BPt3U in P4mm by r2SCAN => calculated band-gap energy 0.00 eV
BPbTi3 in Pm-3m by r2SCAN => heat of formation -0.41 eV/atom
Ag3FS in R3 by evGW0 from r²SCAN => smallest direct gap from eigenvalue self-consistent GW0 1.92 eV
O1-NiO2 in P-3m1, Rh on Ni's site by the study of a defect (r²SCAN+rVV10, against HSE06's band edges) => defect formation energy (DFE) with EF at the center of the band gap, under defect-favoring growth conditions 1.10 eV
Br6HfTl2 in R-3 by r²SCAN+rVV10 => heat of formation -1.36 eV/atom
CsLaMgTe3 in Cmcm by HSE06 => calculated smallest direct gap 2.65 eV
In24VAs7O56 in C2 by HSE06 => calculated E_gap with SO coupling 2.69 eV
Hf3CuO in Cmcm by r2SCAN => magnetic moment per atom 0.00 μ_B/atom